Calculated properties

Within r2SCAN+rVV10 on rescaled PBEsol geometries, (0001) cleavage with Ca replacing Co atoms at the fracture plane in hexagonal Co [P6_3/mmc] (4.78 Ca per nm² or 1 per 4 primitive cells of the plane, neutral cell, cut between atomic planes 1.98 Å apart) (remark: not checked against measurements) is found to have a change in the rigid work of separation per Ca atom (from the pure crystal's) of -0.94 eV, a peak traction (in rigid separation, estimated at PBEsol's peak opening) of 28.7 GPa and a relative change in the peak traction (from the pure crystal's, estimated at PBEsol's peak opening) of -22.2 %.

Within r²SCAN, a Mo_Zn center in wurtzite ZnO (charge +2, 2 unpaired electrons) (remark: rough, as an atom is too loosely held to be harmonic; its structure depends on the supercell's size) is found to have an on-site force constant of Mo (softest direction) of 18.4 eV/Å², an on-site force constant of Mo (intermediate direction) of 35.6 eV/Å² and an on-site force constant of Mo (stiffest direction) of 35.6 eV/Å².

the homogeneous gas-phase protolytic reaction between SiCl4 and CH3CH2OH producing SiCl3OCH2CH3 and HCl was studied in ωB97X-D3(BJ), where its activation entropy at 298 K and 1 bar (from separated reactants, singlet path) equals -165.7 J/(mol K) and its zero-point contribution to the activation enthalpy (from separated reactants, singlet path) equals -1.9 kJ/mol.

A C atom (in C6H14N; bonded to 3 H and C; one of 4 alike) of the adsorbed product of the step SiH3* → SiH2* + H* (earlier: SiH3(NiPr2) dissociates at its bond to NiPr2) on clean anatase TiO2(101) surface (coverage 0.86 per nm²) was studied in r2SCAN+rVV10 (remark: the product may have lower forms), where its bond length C-H equals 1.09 Å, its bond length C-C equals 1.53 Å and its height above the adsorbate-free surface's top heavy atom equals 2.9 Å.